Simulation summary

- SnSSe in Cm, no. 8, two-dimensional (2D) nanosheet, 1 monolayer: hybrid DFT (HSE06) (remark: doubtful) E_vac − E_VBM 6.63 eV